Simulation summary

Calculations on a (0 1 0)-oriented surface of AlGa3SeTe5 (space group Cm, No. 8) (8.3 Å thick film) with DFT-HSE06 yield an average distance from each atom to its closest neighbor of 2.502 Å, a distance between the top and bottom atomic planes of the slab of 7.772 Å and a shortest interatomic distance of 2.332 Å. With DFT-r2SCAN, we obtain for a (1 0 0)-oriented surface of Ge2Ni2Zr (space group P4/nmm, No. 129) (5.7 Å thick film) an average distance from each atom to its closest neighbor of 2.411 Å, a distance between the top and bottom atomic planes of the slab of 4.696 Å and a shortest interatomic distance of 2.258 Å. With DFT-HSE06, we obtain for a (0 0 1)-oriented surface of InO4Ru (space group P2/c, No. 13) (5.2 Å thick film) (remark: not the ground state) an average distance from each atom to its closest neighbor of 1.867 Å, a distance between the top and bottom atomic planes of the slab of 4.244 Å and a shortest interatomic distance of 1.766 Å. With DFT-r2SCAN, we obtain for a (1 1 0)-oriented surface of MnP-type IrSi (7.0 Å thick film) an average distance from each atom to its closest neighbor of 2.346 Å, a distance between the top and bottom atomic planes of the slab of 6.243 Å and a shortest interatomic distance of 2.301 Å. Calculations on the (101) surface of Ir2Rh (space group P4/mmm) (10.5 Å film) with DFT-r2SCAN yield an average distance from each atom to its closest neighbor of 2.625 Å, a distance between the top and bottom atomic planes of the slab of 9.370 Å and a shortest interatomic distance of 2.576 Å. Calculations on a (1 1 0)-oriented surface of HfNi8 (space group I4/mmm, No. 139) (10.7 Å thick film) with DFT-PBEsol yield an average distance from each atom to its closest neighbor of 2.431 Å, a distance between the top and bottom atomic planes of the slab of 8.998 Å and a shortest interatomic distance of 2.388 Å. Calculations on a sheet of Ge2SeTe (space group Pmc21) (3 layers) with r2SCAN+rVV10 yield an average distance from each atom to its closest neighbor of 2.626 Å and a thickness between the outermost atoms of 14.82 Å. With DFT-PBEsol, we obtain for a (110)-oriented slab of GaInLaY (t ≈ 8 Å, outermost In atoms replaced with Tl) an average distance from each atom to its closest neighbor of 3.130 Å, a thickness between the outermost atoms of 5.996 Å and a separation between a replacement atom and the closest atom in the rest of the thin film of 3.183 Å. With DFT-r2SCAN, we obtain for the (110) surface of Hf5Te4 (space group I4/m) (7.5 Å film) an average distance from each atom to its closest neighbor of 2.873 Å, a distance between the top and bottom atomic planes of the slab of 5.167 Å and a shortest interatomic distance of 2.861 Å. With DFT-r2SCAN, we obtain for a (1 0 0)-oriented surface of BaCuSe2 (space group P4/nmm, No. 129) (9.1 Å thick film) an average distance from each atom to its closest neighbor of 2.616 Å, a distance between the top and bottom atomic planes of the slab of 7.097 Å and a shortest interatomic distance of 2.345 Å. Calculations on a (010) film of NbW (about 11 Å thick ({100} on the underlying cubic axes), with Re for the outermost W) with DFT-PBEsol yield an average distance from each atom to its closest neighbor of 2.616 Å, a thickness between the outermost atoms of 9.594 Å and a separation between a replacement atom and the closest atom in the rest of the thin film of 2.467 Å. Calculations on a (10-10)-oriented surface of CrGeTa (space group P-62m, No. 189) (17.4 Å thick film) with DFT-PBEsol yield an average distance from each atom to its closest neighbor of 2.489 Å, a distance between the top and bottom atomic planes of the slab of 15.95 Å and a shortest interatomic distance of 2.355 Å. Calculations on an isolated sheet of I2N2S (space group P2_1/c, No. 14) (number of layers: 2) with r2SCAN+D3(BJ) yield an average distance from each atom to its closest neighbor of 1.754 Å, a thickness between the outermost atoms of 4.064 Å and an average spacing between neighboring layers of 3.665 Å. Calculations on an isolated sheet of In3Se4 (space group R-3m, No. 166) (layer number N = 1) with r2SCAN+D3(BJ) yield an average distance from each atom to its closest neighbor of 2.724 Å, a thickness between the outermost atoms of 9.755 Å and an a of 3.988 Å. With DFT-r2SCAN, we obtain for the (100) surface of Ti5Cu (space group Cmmm) (6.0 Å film) an average distance from each atom to its closest neighbor of 2.692 Å, a distance between the top and bottom atomic planes of the slab of 4.423 Å and a shortest interatomic distance of 2.620 Å. Calculations on the (100) surface of RuO2 (space group P42/mnm) (6.7 Å film) with DFT-r2SCAN yield an average distance from each atom to its closest neighbor of 1.911 Å, a distance between the top and bottom atomic planes of the slab of 6.376 Å and a shortest interatomic distance of 1.895 Å. With DFT-HSE06, we obtain for the (100) surface of AlBP2 (space group Pmn21) (15.5 Å film) an average distance from each atom to its closest neighbor of 2.057 Å, a distance between the top and bottom atomic planes of the slab of 14.82 Å and a shortest interatomic distance of 1.870 Å. Calculations on a (10-10)-oriented surface of AuGe2In3Yb3 (space group P-62m, No. 189) (18.9 Å thick film) with DFT-r2SCAN yield an average distance from each atom to its closest neighbor of 2.873 Å, a distance between the top and bottom atomic planes of the slab of 17.70 Å and a shortest interatomic distance of 2.740 Å. With DFT-HSE06, we obtain for a (10-10)-oriented surface of Cd3MgS6Zn2 (space group P31m, No. 157) (12.0 Å thick film) an average distance from each atom to its closest neighbor of 2.380 Å, a distance between the top and bottom atomic planes of the slab of 10.58 Å and a shortest interatomic distance of 2.259 Å. With DFT-PBEsol, we obtain for the (001) surface of V4GaS8 (space group F-43m) (14.3 Å film) an average distance from each atom to its closest neighbor of 2.256 Å, a distance between the top and bottom atomic planes of the slab of 12.27 Å and a shortest interatomic distance of 2.182 Å. Calculations on the (11-20) surface of Cs4HgP2 (space group R-3m) (9.2 Å film) with DFT-HSE06 yield an average distance from each atom to its closest neighbor of 3.019 Å, a distance between the top and bottom atomic planes of the slab of 6.374 Å and a shortest interatomic distance of 2.391 Å. With DFT-r2SCAN, we obtain for a (0 0 1)-oriented surface of Al12V (space group Im-3, No. 204) (11.3 Å thick film) an average distance from each atom to its closest neighbor of 2.667 Å, a distance between the top and bottom atomic planes of the slab of 9.969 Å and a shortest interatomic distance of 2.626 Å. With DFT-r2SCAN, we obtain for a (1 0 0)-oriented surface of AlIr2Mg2 (space group Immm, No. 71) (3.9 Å thick film) an average distance from each atom to its closest neighbor of 2.474 Å, a distance between the top and bottom atomic planes of the slab of 2.353 Å and a shortest interatomic distance of 2.369 Å. Calculations on a (0 1 0)-oriented surface of MnNi6Pt5 (space group Cmmm, No. 65) (5.6 Å thick film) with DFT-PBEsol yield an average distance from each atom to its closest neighbor of 2.508 Å, a distance between the top and bottom atomic planes of the slab of 3.734 Å and a shortest interatomic distance of 2.461 Å. With DFT-r2SCAN, we obtain for a (1 0 0)-oriented surface of Cu2GaLaSn (space group P4/nmm, No. 129) (6.6 Å thick film) an average distance from each atom to its closest neighbor of 2.646 Å, a distance between the top and bottom atomic planes of the slab of 4.680 Å and a shortest interatomic distance of 2.430 Å. With DFT-PBEsol, we obtain for a (11-20) film of ScPdSi (about 11 Å thick (on the ordered crystal's own axes), with Ag for the outermost Pd) an average distance from each atom to its closest neighbor of 2.567 Å, a thickness between the outermost atoms of 8.780 Å and a separation between a replacement atom and the closest atom in the rest of the thin film of 2.539 Å. Calculations on an isolated sheet of HfS6VZr (space group R3, No. 146) (layer number N = 1) with r2SCAN+D3(BJ) yield an average distance from each atom to its closest neighbor of 2.445 Å, a thickness between the outermost atoms of 2.856 Å and an a of 6.143 Å. With DFT-r2SCAN, we obtain for a (1 1 0)-oriented surface of AgHf2Pd3 (space group P4mm, No. 99) (7.3 Å thick film) an average distance from each atom to its closest neighbor of 2.711 Å, a distance between the top and bottom atomic planes of the slab of 4.957 Å and a shortest interatomic distance of 2.661 Å. With DFT-r2SCAN, we obtain for a (1 0 0)-oriented surface of Cd2GeP4Sn (space group I-4, No. 82) (14.5 Å thick film) an average distance from each atom to its closest neighbor of 2.397 Å, a distance between the top and bottom atomic planes of the slab of 14.54 Å and a shortest interatomic distance of 2.209 Å. With DFT-HSE06, we obtain for a (0 0 1)-oriented surface of AsGaNa (space group C2/m, No. 12) (21.3 Å thick film) an average distance from each atom to its closest neighbor of 2.662 Å, a distance between the top and bottom atomic planes of the slab of 19.00 Å and a shortest interatomic distance of 2.517 Å. With DFT-r2SCAN, we obtain for a (0001)-oriented surface of Al4Cu (space group R-3m, No. 166) (11.1 Å thick film) an average distance from each atom to its closest neighbor of 2.663 Å, a distance between the top and bottom atomic planes of the slab of 8.617 Å and a shortest interatomic distance of 2.573 Å. Calculations on the (110) surface of TaNbWMo (space group F-43m) (4.5 Å film) with DFT-r2SCAN yield an average distance from each atom to its closest neighbor of 2.657 Å, a distance between the top and bottom atomic planes of the slab of 2.222 Å and a shortest interatomic distance of 2.649 Å.